DFT results

* Sr₂Pd₃Cu (P6₃/mmc): DFT-r2SCAN bare intraband plasma frequency ħω_p 3.03 eV, lowest bare plasma energy over all polarisations 2.93 eV, energy of the lowest plasmon mode 7.92 eV, negative of the ratio of the real to the imaginary part of the permittivity at 633 nm 0.12, solar absorptivity of the opaque material 46 %, light transmittance τv of a 10 nm layer 29 %
* HfRhIr₂ (P4/mmm): DFT-r2SCAN bare intraband plasma frequency ħω_p 6.12 eV, lowest bare plasma energy over all polarisations 5.61 eV, negative of the ratio of the real to the imaginary part of the permittivity at 633 nm 0.11, solar absorptivity of the opaque material 39 %, light transmittance τv of a 10 nm layer 24 %, hyperbolic window width 0.00 eV
* Hf₂RhCu (P4/mmm): DFT-r2SCAN bare intraband plasma frequency ħω_p 5.20 eV, lowest bare plasma energy over all polarisations 4.35 eV, energy of the lowest plasmon mode 13.48 eV, negative of the ratio of the real to the imaginary part of the permittivity at 633 nm 0.41, solar absorptivity of the opaque material 41 %, light transmittance τv of a 10 nm layer 35 %
* BiSc2O2 (I4/mmm): DFT-r2SCAN bare intraband plasma frequency ħω_p 5.06 eV, lowest bare plasma energy over all polarisations 0.39 eV, energy of the lowest plasmon mode 1.87 eV, above-plasmon transparency window width 0.00 eV, solar absorptivity of the opaque material 50 %, light transmittance τv of a 10 nm layer 55 %
* LiPd₂AgH₂ (Cmmm): DFT-r2SCAN bare intraband plasma frequency ħω_p 5.79 eV, lowest bare plasma energy over all polarisations 5.38 eV, energy of the lowest plasmon mode 1.56 eV, above-plasmon transparency window width 0.00 eV, solar absorptivity of the opaque material 43 %, light transmittance τv of a 10 nm layer 34 %
* CaPaNi₂P₂ (P3̄m1): DFT-r2SCAN bare intraband plasma frequency ħω_p 1.94 eV, lowest bare plasma energy over all polarisations 1.07 eV, energy of the lowest plasmon mode 17.06 eV, solar absorptivity of the opaque material 54 %, light transmittance τv of a 10 nm layer 26 %, hyperbolic window width 0.00 eV
* Ce₃Sn (Pm3̄m): DFT-r2SCAN bare intraband plasma frequency ħω_p 2.68 eV, energy of the lowest plasmon mode 10.76 eV, negative of the ratio of the real to the imaginary part of the permittivity at 633 nm 0.07, solar absorptivity of the opaque material 40 %, light transmittance τv of a 10 nm layer 21 %, average interband contribution to Im(ε) in the 800–2500 nm range 47
* ordered W₀.₅Mo₀.₅Si₂ (C2/m): DFT-r2SCAN bare intraband plasma frequency ħω_p 2.54 eV, lowest bare plasma energy over all polarisations 2.39 eV, energy of the lowest plasmon mode 22.07 eV, threshold photon energy ħω_ib for interband absorption 0.88 eV, solar absorptivity of the opaque material 56 %, light transmittance τv of a 10 nm layer 26 %
* Al₅Si (Cm): DFT-r2SCAN bare intraband plasma frequency ħω_p 11.01 eV, lowest bare plasma energy over all polarisations 10.51 eV, energy of the lowest plasmon mode 16.65 eV, negative of the ratio of the real to the imaginary part of the permittivity at 633 nm 3.1, solar absorptivity of the opaque material 7 %, light transmittance τv of a 10 nm layer 7 %
* HfGaAl (Cmmm): DFT-r2SCAN bare intraband plasma frequency ħω_p 4.28 eV, lowest bare plasma energy over all polarisations 3.49 eV, energy of the lowest plasmon mode 16.36 eV, solar absorptivity of the opaque material 42 %, light transmittance τv of a 10 nm layer 18 %, hyperbolic window width 0.00 eV
* SrNbO3 (R-3c): DFT-r2SCAN bare intraband plasma frequency ħω_p 4.69 eV, energy of the lowest plasmon mode 2.22 eV, above-plasmon transparency window width 2.75 eV, negative of the ratio of the real to the imaginary part of the permittivity at 633 nm 3.3, solar absorptivity of the opaque material 37 %, light transmittance τv of a 10 nm layer 96 %
* PdIn₆Ge₂ (P6̄2m): DFT-r2SCAN bare intraband plasma frequency ħω_p 5.88 eV, lowest bare plasma energy over all polarisations 5.71 eV, energy of the lowest plasmon mode 12.42 eV, negative of the ratio of the real to the imaginary part of the permittivity at 633 nm 0.90, solar absorptivity of the opaque material 21 %, light transmittance τv of a 10 nm layer 12 %
* ordered Zr₀.₅Ti₁.₅Fe (P4/mmm): DFT-r2SCAN bare intraband plasma frequency ħω_p 3.89 eV, lowest bare plasma energy over all polarisations 2.68 eV, energy of the lowest plasmon mode 9.77 eV, negative of the ratio of the real to the imaginary part of the permittivity at 633 nm 0.04, solar absorptivity of the opaque material 40 %, light transmittance τv of a 10 nm layer 20 %
* Y2VRu3 (Cmmm): DFT-r2SCAN bare intraband plasma frequency ħω_p 4.24 eV, lowest bare plasma energy over all polarisations 4.06 eV, energy of the lowest plasmon mode 11.39 eV, negative of the ratio of the real to the imaginary part of the permittivity at 633 nm 0.11, solar absorptivity of the opaque material 39 %, light transmittance τv of a 10 nm layer 16 %
* LuNi₂Al₃ (P6/mmm): DFT-r2SCAN bare intraband plasma frequency ħω_p 4.27 eV, lowest bare plasma energy over all polarisations 3.87 eV, energy of the lowest plasmon mode 16.06 eV, negative of the ratio of the real to the imaginary part of the permittivity at 633 nm 0.07, solar absorptivity of the opaque material 39 %, light transmittance τv of a 10 nm layer 32 %
* Sc3Cu4Zn2 (C2/m): DFT-r2SCAN bare intraband plasma frequency ħω_p 3.79 eV, lowest bare plasma energy over all polarisations 2.91 eV, energy of the lowest plasmon mode 12.97 eV, negative of the ratio of the real to the imaginary part of the permittivity at 633 nm 0.54, solar absorptivity of the opaque material 37 %, light transmittance τv of a 10 nm layer 36 %